First-principles data

Task: estimate the DFT (PBEsol) result for a 3-atom palladium nucleus on the clean distorted cubic TaN(100) surface (lowest flat-lying form) (remark: a soft, vacancy-free slab, unlike the real crystal).
Answer: shortest Pd-Pd bond length in the cluster 2.64 Å, closest contact with a surface N atom 2.13 Å, net Bader charge of the cluster -0.94 e, cluster net spin magnetic moment from Hirshfeld analysis 0.0 μB and E_adh (vs. isolated cluster at its as-adsorbed geometry, positive if bound) 7.25 eV